First-principles data

CdCrO3(SO4) (space group P21) | LDA | density 3.33 g/cm³
KBaCd3As3 (space group P4/nmm) | r²SCAN | density 5.70 g/cm³ | energy above competing phases 48 meV/atom | cohesive energy 2.50 eV/atom
Cs5GdS4 (space group I-4) | PBE | density 3.46 g/cm³ | energy above competing phases 39 meV/atom | cohesive energy 3.27 eV/atom
CsMg2Zn2P3 (space group Pmmm) | r²SCAN | density 3.63 g/cm³ | energy above competing phases -17 meV/atom | cohesive energy 2.79 eV/atom
AlTaO4 (space group I41/a) | r²SCAN | density 7.86 g/cm³ | cohesive energy 6.97 eV/atom [measured: AlTaO4 (alumotantite, Pbcn): density 7.47 g/cm³]
YCu2As2 (space group I4/mmm) | r²SCAN | density 6.96 g/cm³ | energy above competing phases 125 meV/atom | cohesive energy 4.15 eV/atom | states at Fermi level 0.28 per eV per atom
LaCo2AsN (space group Cmcm) | r²SCAN | density 7.85 g/cm³ | cohesive energy 4.95 eV/atom | states at Fermi level 0.53 per eV per atom
BaLa2PtO5 (space group P4/mbm) | PBE | density 7.95 g/cm³ | energy above competing phases -8 meV/atom | cohesive energy 6.13 eV/atom
VMnCoAl (space group P4_2/mmc) | PBE | density 6.72 g/cm³ | energy above competing phases 55 meV/atom | cohesive energy 4.82 eV/atom | states at Fermi level 0.46 per eV per atom
LaHfNbO6 (space group Imm2) | r²SCAN | density 7.91 g/cm³ | energy above competing phases 288 meV/atom | cohesive energy 7.01 eV/atom
RbCo(CN)2 (space group Amm2) | r²SCAN | density 3.26 g/cm³ | energy above competing phases 68 meV/atom | cohesive energy 5.22 eV/atom
NaCrF3 (space group C2/c) | r²SCAN+rVV10 | density 3.42 g/cm³ | energy above competing phases 117 meV/atom | cohesive energy 4.31 eV/atom
alpha-quartz GeO2 (space group P3121) | r²SCAN | density 4.26 g/cm³ | energy above competing phases 58 meV/atom | cohesive energy 4.95 eV/atom [measured: density 4.25 g/cm³ (hexagonal, 298 K), cohesive energy 4.9094 eV per atom (hexagonal, 0 K)]
LaIr2Al2 (space group I4/mmm) | r²SCAN | density 10.14 g/cm³ | energy above competing phases 37 meV/atom | cohesive energy 6.00 eV/atom | states at Fermi level 0.54 per eV per atom
orthorhombic antiperovskite Sr3SiO | PBE | density 3.91 g/cm³ | energy above competing phases -10 meV/atom | cohesive energy 3.82 eV/atom
CoVO4 (space group P2/c) | r²SCAN+U+rVV10 | density 5.37 g/cm³ | energy above competing phases 52 meV/atom
FeRhIr (space group P4mm) | r²SCAN | density 14.49 g/cm³ | energy above competing phases 59 meV/atom | cohesive energy 5.85 eV/atom | states at Fermi level 0.76 per eV per atom
Cs3NiO4 (space group P2_1/m) | r²SCAN+rVV10 | density 4.86 g/cm³ | cohesive energy 3.57 eV/atom
CsAgTe (space group P6_3/mmc) | r²SCAN+rVV10 | density 5.57 g/cm³ | cohesive energy 2.92 eV/atom
Ba2MnCl6 (space group Fm-3m) | r²SCAN+U | density 3.85 g/cm³ | energy above competing phases 79 meV/atom
Pb2Mn7O9 (space group Immm) | r²SCAN+U | density 6.77 g/cm³ | energy above competing phases 66 meV/atom | states at Fermi level 0.19 per eV per atom
Mg2ZnN2 (space group I4/mmm) | PBE | density 3.86 g/cm³ | energy above competing phases 41 meV/atom | cohesive energy 3.38 eV/atom
MgNi2Be (space group P4/mmm) | r²SCAN | density 5.64 g/cm³ | energy above competing phases 70 meV/atom | cohesive energy 3.94 eV/atom | states at Fermi level 0.27 per eV per atom
Cs2MnFeAs2 (space group P-4m2) | r²SCAN+rVV10 | density 5.35 g/cm³ | cohesive energy 3.14 eV/atom | states at Fermi level 0.582 per eV per atom
CaCo2P2 (space group I4/mmm), NSP calculation | PBE | density 4.85 g/cm³ | cohesive energy 4.63 eV/atom | states at Fermi level 1.03 per eV per atom
HIO3 (space group P212121) | r²SCAN+D4 | density 4.79 g/cm³ | energy above competing phases 0 meV/atom [measured: density 4.63 g/cm³ (single crystal, 293 K, ultrasonic velocity)]
Hg3Te2Se (space group P3_1) | r²SCAN+rVV10 | density 8.84 g/cm³ | energy above competing phases 14 meV/atom | cohesive energy 1.83 eV/atom
Li4Ti4NbVF30 (space group I4_1/a) | r²SCAN+rVV10 | density 3.07 g/cm³ | energy above competing phases 35 meV/atom | cohesive energy 5.03 eV/atom
XA-type Fe2CoSi | PBE | density 7.50 g/cm³ | energy above competing phases -11 meV/atom | cohesive energy 5.21 eV/atom | states at Fermi level 0.36 per eV per atom
La2SeS2 (space group I-42d) | r²SCAN | density 5.33 g/cm³ | energy above competing phases 29 meV/atom | cohesive energy 5.70 eV/atom
CrTiO4 (space group I4_1md) | r²SCAN | density 4.58 g/cm³ | energy above competing phases 56 meV/atom | cohesive energy 5.96 eV/atom | states at Fermi level 0.12 per eV per atom
Nb | PBE | density 8.50 g/cm³ | cohesive energy 6.99 eV/atom | states at Fermi level 1.51 per eV per atom [measured: density 8.57 g/cm³ (at STP), cohesive energy 725.9 kJ/mol (enthalpy of atomization at 298 K)]